{"compound": "Bi4NiPdCs4", "space_group": "C2/m, no. 12", "method": "DFT (PBE)", "remark": "doubtful: it includes the strain energy of another functional's geometry", "formation enthalpy [eV atom⁻¹]": -0.3}